DFT results

## NiRuSi, (001)-oriented film, about 10 Å thick (on the ordered crystal's own axes), with Pd for the outermost Ni
HISS results
work function Φ: 4.63 eV

## monoclinic CoNbRu₅Ta₃ (Cm)
PBEsol results
DOS within ~0.4 eV of EF: 0.605 states/eV per atom
Nb₄Ru₅Co–Ta₄Ru₅Co mixing energy (C2/m endmembers as reference): 2.953 meV/atom

## orthorhombic ordered Mg₀.₅Hg₀.₅Se (100) surface (Pna2₁), 3.7 Å film
r2SCAN results
theoretical energy gap: 2.16 eV

## tetragonal Ba₃Nb₂O₁₂PbTi₂ (I4mm)
MACE-MPA-0 (machine-learned potential) results
formation enthalpy: -2.88 eV atom⁻¹